At the LDA level, rhombohedral FePTe3 (space group R-3) (remark: doubtful: it includes the strain energy of another functional's geometry) shows an enthalpy of formation of -0.1 eV/atom. According to r2SCAN, tetragonal ZrGeO4 (zirconium orthogermanate) (space group I-4m2) (remark: doubtful: it includes the strain energy of another functional's geometry) has an enthalpy of formation of -2.7 eV/atom. According to rev-vdW-DF2, tetragonal Y2Pd2Pb (space group P4/mbm) (remark: doubtful: it includes the strain energy of another functional's geometry) has an enthalpy of formation of -0.9 eV/atom. According to PET-OMAD-S (machine-learned potential), Al3InSb4 (space group P-43m) has an enthalpy of formation of -0.1 eV/atom. At the PBE level, tetragonal HfZrSi2O8 (space group I-4) shows an enthalpy of formation of -3.1 eV/atom. Experiment gives ZrSiO4 (I41/amd) a formation enthalpy of -2023.8 kJ/mol (zircon, 298 K). According to PBE, zircon-type ZrSiO4 has an enthalpy of formation of -3.1 eV/atom. At the PET-OMat-S (machine-learned potential) level, monoclinic Sn2Si2CGe3 (space group Pm) shows an enthalpy of formation of 0.2 eV/atom. At the PET-OMAD-S (machine-learned potential) level, trigonal ordered Sc0.5Ga0.5N (space group P3m1) shows an enthalpy of formation of -1.1 eV/atom.